DFT results

formula & symmetry & system & theory & remark & result \\
\hline
monoclinic Pt2Pd2Ni5 & No. 12 & (100) slab, 5.2 Å film & HISS & doubtful: the cells may be in different spin or electronic states, so their differences needn't come from the stated change & net magnetization 0.71 μB per atom \\
IrRhGe4 & I41/amd & (110) surface, 6.2 Å film & r2SCAN+SOC & - & workfunction 4.66 eV \\
tetragonal Ag5Al & No. 123 & neutral V_Ag (site 3 of 3), 24-atom cell & r²SCAN & - & average DOS within approximately ±0.4 eV of the Fermi level 0.288 states/eV per atom \\
RbPt2Se3 & R-3m & Br substituting for Se, 1 in 12 & PET-MAD-S 1.6 (machine-learned potential) & - & energy of substitution 0.42 eV \\
monoclinic LaPbO2Cl & No. 11 & (001) slab, 15.8 Å film & WC & - & ionization energy 5.17 eV \\
orthorhombic Zr3TaSi2 & No. 42 & (110) slab, 4.5 Å film & r²SCAN & - & ⟨dNN⟩ 2.694 angstrom; film thickness t from the outermost nuclear positions 3.040 angstrom; minimum interatomic distance 2.658 angstrom \\
Sr3HfFeRuO9 & P3m1 & - & SevenNet-0 (machine-learned potential) & - & largest normal-mode wavenumber at the simulation cell's Brillouin-zone center 776.3 cm⁻¹ \\
Li2CaBr4 & C2/m & (110) surface, 16.2 Å film & PBEsol & - & EA 2.55 eV \\
Mg2Rh & Cmcm & neutral N interstitial, 36-atom cell, Mg-rich & PBEsol & - & formation enthalpy 0.10 eV \\
triclinic Pd13Sn2 & No. 2 & neutral Pd_Sn, 30-atom cell & PBEsol & - & average DOS within approximately ±0.4 eV of the Fermi level 1.231 states/eV per atom \\
rhombohedral CaMgAu4In2 & No. 166 & - & PET-OMat-S (machine-learned potential) & - & atomic volume 20.8 A^3/atom \\
Sc3CoCu2 & Cmmm & neutral Sc vacancy (14-fold site), 24-atom cell & r²SCAN & - & mean radial displacement of the defect's first coordination shell (positive outward) 0.065 angstrom; maximum host-atom displacement 0.715 angstrom \\
InBiS & C2/m & sheet, 3 layers & r2SCAN+D3(BJ)+SOC & - & cleavage energy 0.37 J/m² \\
tetragonal Mg5Au4Ge & No. 123 & neutral V_Mg (site 2 of 3), 40-atom cell & r2SCAN+SOC & - & average DOS within approximately ±0.4 eV of the Fermi level 0.270 states/eV per atom \\
monoclinic BaCoTe2O8 & No. 12 & (100) slab, 12.7 Å film & r²SCAN & - & ⟨dNN⟩ 1.884 angstrom; film thickness t from the outermost nuclear positions 11.78 angstrom; minimum interatomic distance 1.597 angstrom \\
tetragonal Pu2Ni2In & No. 127 & - & HSEsol & not the ground state & theoretical Eg 0.00 eV \\
monoclinic SrCuInSe3 & No. 11 & (001) slab, 17.0 Å film & HSE12 & - & EA 4.38 eV \\
tetragonal Ni5Ga2Si & No. 139 & (100) slab, 3.6 Å film & r²SCAN & - & ⟨dNN⟩ 2.337 angstrom; film thickness t from the outermost nuclear positions 2.359 angstrom; minimum interatomic distance 2.250 angstrom \\
orthorhombic TiIr & No. 63 & (010) slab, 8.2 Å film & r²SCAN & - & workfunction 4.42 eV \\
wurtzite MnTe & P63mc & (11-20) surface, 4.4 Å film & r²SCAN & not the ground state & net magnetization 2.50 μB per atom \\
triclinic Ag2Te2S & No. 2 & - & HSE06 & - & average DOS within approximately ±0.4 eV of the Fermi level 0.346 states/eV per atom \\
trigonal RbLiSnBr6 & No. 149 & - & r²SCAN & - & E_f -1.39 eV per atom \\
PtNi4Cu4 & I4/mmm & (110) surface, 10.7 Å film & HSE03 & - & average DOS within approximately ±0.2 eV of the Fermi level 0.556 states/eV per atom \\
monoclinic Ga4Al4As7Sb & No. 8 & neutral V_Ga (site 2 of 4), 32-atom cell, from the pure elements & SevenNet-0 (machine-learned potential) & - & formation enthalpy 2.04 eV \\
triclinic Zr3TiTa6Si8 & No. 1 & - & MACE-MPA-0 (machine-learned potential) & - & G_Hill 107.5 GPa; E_Hill 271.6 GPa; largest normal-mode wavenumber at the simulation cell's Brillouin-zone center 458.6 cm⁻¹; alloy formation enthalpy from the P21/c parent compounds Ti2Ta3Si4 and Zr2Ta3Si4 2.707 meV atom⁻¹; polycrystalline Poisson's ratio ν (Hill average) 0.264; polycrystalline longitudinal elastic wave velocity vl 6.074 km/s \\
Zr4IrPtNi2Ge8 & Cm & - & LDA & doubtful: it includes the strain energy of another functional's geometry & alloy formation enthalpy from the Pm parent compounds Zr2PtNiGe4 and Zr2IrNiGe4 -3.089 meV atom⁻¹ \\
Cs2IrClBr5 & I4mm & - & AM05 & - & average DOS within approximately ±0.4 eV of the Fermi level 0.686 states/eV per atom \\
Ti4CoAl3 & Cm & - & HSE06 & - & average DOS within approximately ±0.2 eV of the Fermi level 0.534 states/eV per atom \\
monoclinic Zn6S2SeTe3 & No. 8 & neutral S_i, 36-atom cell, from the pure elements & HSE06 & - & formation enthalpy 0.85 eV \\
trigonal TaNbW2Co8 & No. 156 & neutral V_Co (site 2 of 4), 36-atom cell & PBEsol & - & average DOS within approximately ±0.4 eV of the Fermi level 1.465 states/eV per atom; degree of spin polarisation around EF -4.09 %; total spin magnetic moment of the cell 2.777 μ_B; largest atomic spin magnetic moment 0.650 μ_B \\
hexagonal Mg3Hf3Zr & No. 176 & neutral V_Zr, 28-atom cell & r²SCAN & - & average DOS within approximately ±0.4 eV of the Fermi level 0.828 states/eV per atom \\
AgCd2AlO4 & I-42m & (100) surface, 5.1 Å film & HSE12s & - & theoretical Eg 2.24 eV \\